Calculated properties

Ru [#194], ordered alloy formed by replacing 1 out of every 16 Ru atoms with Co, neutral Ru15Co cell of symmetry P-6m2, in tension along [0001], other stresses relaxed by r2SCAN meta-GGA → magnetic moment (per 16-atom cell, at 0% tensile strain) 0.70 μB, magnetic moment (per 16-atom cell, at 1% tensile strain) 0.71 μB, magnetic moment (per 16-atom cell, at 2.5% tensile strain) 0.73 μB, magnetic moment (per 16-atom cell, at 5% tensile strain) 0.81 μB, magnetic moment (per 16-atom cell, at 7.5% tensile strain) 0.94 μB, magnetic moment (per 16-atom cell, at 8.8% tensile strain) 0.79 μB
CoFe [#221], in tension along [111], other stresses relaxed by DFT (PBEsol) (remark: past the first instability in PBEsol) → magnetic moment (per 2-atom cell, at 35% tensile strain) 4.7 μB